DFT results

gaseous W4Cl16S4 (of the crystal in space group P21/c, Z = 2 (primitive cell)) was studied in rev-vdW-DF2, where its lowest harmonic wavenumber equals 3 cm-1.